First-principles data

bare W(211), recoil ejection of W from the surface, kick along the outward normal to the W atom, which has 8 W-W bonds to the surface and is outermost, 0.98 nm² cell at 0 K, one trajectory after a recoil of 10.59 eV
functional: r²SCAN molecular dynamics
sphere-integrated magnetic moment on the W after 16.35 fs: 0.40 μB
sphere-integrated magnetic moment on the W after 35.12 fs: 1.98 μB
sphere-integrated magnetic moment on the W after 53.43 fs: 3.16 μB
sphere-integrated magnetic moment on the W after 79.5 fs: 3.82 μB
sphere-integrated magnetic moment on the W after 111.63 fs: 4.18 μB
sphere-integrated magnetic moment on the W after 147.63 fs: 4.35 μB